{"formula": "BaLaNO", "sg": "Pmc21", "case": "point defect N_i^{0}, 32-atom cell, chemical potentials of the pure elements", "xc": "HSE06 hybrid DFT", "defect formation enthalpy ΔHf [eV]": 0.43}
{"formula": "YGe2TaO8", "sg": "I-4m2", "case": "neutral Ge vacancy (site 1 of 2), 36-atom cell, from the pure elements", "xc": "r2SCAN meta-GGA", "defect formation enthalpy ΔHf [eV]": 10.40}
{"formula": "IrRh3", "sg": "Pmmm", "case": "point defect Rh_Ir^{0}, 32-atom supercell, Ir-rich conditions", "xc": "r2SCAN meta-GGA", "defect formation enthalpy ΔHf [eV]": 0.06}
{"formula": "NbW3MoC5", "sg": "P3m1", "case": "point defect V_C^{0} (site 3 of 5), 40-atom cell, chemical potentials of the pure elements", "xc": "r2SCAN meta-GGA", "defect formation enthalpy ΔHf [eV]": 2.64}